Simulation summary

We ran HSE12s on MgZr2Ta in Cmmm (remark: doubtful: it relaxed to a cell whose proportions differ from the given one's by over 8%) and found that its mean atomic volume is 22.2 A^3/atom.
When HfRh2Cu in P4/mmm is calculated with TASK, the density of states within about 0.2 eV of the Fermi energy is 0.746 states/eV per atom and the avg. Fermi velocity vF is 3.373 10⁵ m/s.
We ran DFT-PBEsol on Pb4GeTe5 in I4/mmm and found that its lowest q = 0 optical phonon frequency ν_opt (minus sign if imaginary) is -95.70 cm-1.
We ran PET-OMat-S+D3(BJ) (machine-learned potential) on ScAs3Se6 in R3m (remark: without LO-TO splitting) and found that its highest-frequency Γ mode without LO–TO splitting is 300 cm-1.